AlSb, silicon-for-aluminum substitution (Si_Al), 1×10²⁰ cm⁻³ defects in the -1 charge state, Si displaced on relaxation into an interstitial–vacancy-like pair, without phonon–carrier scattering
functional: r²SCAN + T-matrix and Boltzmann transport
remark: this method missed its lab check on dopants that give free carriers
lattice thermal conductivity at 300 K with defect scattering from the mass difference only: 62.7 W/(m·K)